Calculated properties

Calculations on a substitutional Cl impurity at the S site (Cl(S)) (next to 3 W) in TaWS2Se2 (No. 156) (1/8 substitution) with r2SCAN+D3(BJ) yield a DOS within ~0.4 eV of E_F of 0.365 states/eV per atom.
Calculations on a substitutional N impurity at the O site (N(O)) in HfOTe (No. 156) (x_N = 16.7%) with r2SCAN+rVV10 yield a DOS within ~0.4 eV of E_F of 0.128 states/eV per atom.
Calculations on SrSi2 (P-3m1) with DFT-PBEsol yield a DOS within ~0.4 eV of E_F of 0.257 states/eV per atom.
Calculations on Ru3IrNi2Al6 (P4mm) with DFT-PBE (remark: doubtful: the average over energy may be far from the value at the Fermi level itself, and can even change the other way) yield a DOS within ~0.4 eV of E_F of 0.376 states/eV per atom.
With WC, we obtain for Mo3Al3Si2Ge (No. 5) a DOS within ~0.4 eV of E_F of 0.457 states/eV per atom.
Calculations on a substitutional Zn impurity at the Mg site (Zn(Mg)) (8-fold site) in ordered LiMg0.75Cd0.25 (No. 166) (1/12 substitution) with DFT-r2SCAN yield a DOS within ~0.4 eV of E_F of 0.346 states/eV per atom.
Calculations on Ti4C3 (C2/m) (under +3% of biaxial strain in the (10-10) plane) with DFT (LDA) yield a DOS within ~0.4 eV of E_F of 0.620 states/eV per atom.
With DFT-PBE, we obtain for a neutral Ta vacancy in Ta2Si (I4/mcm) (24-atom cell) a DOS within ~0.4 eV of E_F of 0.587 states/eV per atom.
With vdW-DF-cx, we obtain for a neutral W vacancy (Vac(W)) in WVS2Se2 (No. 156) (24-atom supercell) a DOS within ~0.4 eV of E_F of 0.588 states/eV per atom, a spin polarization near the Fermi level of -6.39 %, a total spin magnetic moment of the cell of 2.659 Bohr magnetons and a largest local spin magnetic moment μ_spin of 0.631 Bohr magnetons.
With DFT-PBEsol, we obtain for a substitutional Au impurity at the Pt site (Au(Pt)) (next to 5 In and 3 Mg) in MgPt2In3 (No. 160) (1/8 substitution) a DOS within ~0.4 eV of E_F of 0.384 states/eV per atom.
Calculations on NaYAsBr (No. 123) with TPSS yield a DOS within ~0.4 eV of E_F of 0.031 states/eV per atom.
Calculations on a substitutional Pd impurity at the Ni site (Pd(Ni)) (next to 4 Co, 4 Fe and 4 Ni) in Fe2Co3Ni3 (No. 115) (x_Pd = 16.7%) with revTPSS yield a DOS within ~0.4 eV of E_F of 0.775 states/eV per atom, a spin polarization near the Fermi level of -57.70 %, a total spin magnetic moment of the cell of 24.79 Bohr magnetons and a largest local spin magnetic moment μ_spin of 2.891 Bohr magnetons.
With DFT (LDA), we obtain for MnP-type nickel monosilicide a DOS within ~0.4 eV of E_F of 0.291 states/eV per atom.
Calculations on a substitutional Al impurity at the Rh site (Al(Rh)) in rutile rhodium dioxide (1/8 substitution) with DFT-PBE yield a DOS within ~0.4 eV of E_F of 0.545 states/eV per atom.
Calculations on ordered CdSe0.5S0.5 (No. 123) with revPBE (remark: doubtful) yield a DOS within ~0.4 eV of E_F of 0.105 states/eV per atom.
With PBE+D3(BJ), we obtain for InSb3Te6 (No. 8) a DOS within ~0.4 eV of E_F of 0.217 states/eV per atom.